Simulation summary

## AcRuO4Cl in C2/m
DFT (r2SCAN) results
Vzz at the Cl nucleus: 2.57 ×10²¹ V/m²
Cl quadrupolar asymmetry parameter ηQ: 0.22
absolute value of eQV_zz/h at the chlorine nucleus: 5.07 MHz
highest-frequency Cl NQR line: 2.56 MHz

## Cs2RbCo(CN)6 in P21/c
DFT (r2SCAN) results
Vzz at the Cs nucleus: -3.63 ×10²¹ V/m²
Cs quadrupolar asymmetry parameter ηQ: 0.86
absolute value of eQV_zz/h at the cesium nucleus: 0.301 MHz
highest-frequency Cs NQR line: 0.059 MHz
Vzz at the Rb nucleus: -1.46 ×10²¹ V/m²
Rb quadrupolar asymmetry parameter ηQ: 0.81

## Hf3Co2RhGa3 in P-62m
DFT (r2SCAN) results
Vzz at the Hf nucleus: 8.90 ×10²¹ V/m²
Hf quadrupolar asymmetry parameter ηQ: 0.19
absolute value of eQV_zz/h at the hafnium nucleus: 725 MHz
highest-frequency Hf NQR line: 155 MHz
Vzz at the Co nucleus: 8.26 ×10²¹ V/m²
Co quadrupolar asymmetry parameter ηQ: 0.00

## Zn2SnSb2 in I4cm
r2SCAN+rVV10 results
Vzz at the Zn nucleus: -2.13 ×10²¹ V/m²
Zn quadrupolar asymmetry parameter ηQ: 0.22
absolute value of eQV_zz/h at the zinc nucleus: 6.29 MHz
highest-frequency Zn NQR line: 1.87 MHz
Vzz at the Sn nucleus: -5.98 ×10²¹ V/m²
Sn quadrupolar asymmetry parameter ηQ: 0.00